an O vacancy with added 2 H near the interface of GeO2 on Ge(001) (0.4 Å into the amorphous GeO2 from interface 1) was studied in HSE06 (remark: one site in one model), where its net spin moment (charge state +2) equals 0.00 μB.
Within HSE06, hydrogen at an interstitial site near the junction of monoclinic-phase ZrO$_2$(001) and amorphous SiO$_2$ (depth of 0.7 Å in amorphous SiO$_2$ from interface 1, 1 O neighbor(s) in charge state +1, 1 Si neighbor(s) in charge state -1) (remark: one site in one model) is found to have a net spin moment (charge state 0) of 1 μB, an intrinsic atomic orbital (IAO) charge of the H atom (charge state 0) of 0.03 e and a largest Hirshfeld spin of one atom, on H (charge state 0) of 0.66 μB.
Within HSE06, an Al vacancy near the interface of pseudomorphic Al0.5Ga0.5N on GaN(0001) (1.6 Å into the Al0.5Ga0.5N from interface 1, the Ga face, (0001), of GaN against Al0.5Ga0.5N, at a site bonded to 4 N) (remark: one site in one model; the defect moves or rebonds away from this site) is found to have a net spin moment (charge state +4) of 1 μB, a shortest distance across the vacancy, N-N (charge state +4) of 1.26 Å and a largest Hirshfeld spin of one atom, on N (charge state +4) of 0.75 μB.
Within HSE06, interstitial H near the interface of SiO2 on relaxed Si0.5Ge0.5(001) (1.0 Å into amorphous SiO$_2$ from interface 2, bonded to 1 Ge + 1 Si at charge +1 and to 1 Si at charge -1) (remark: one site in one model) is found to have a net spin moment (charge state 0) of 1 μB, a length of the H atom's shortest bond, to Si (charge state 0) of 1.458 Å, an intrinsic atomic orbital (IAO) charge of the H atom (charge state 0) of -0.16 e and a largest Hirshfeld spin of one atom, on Ge (charge state 0) of 0.38 μB.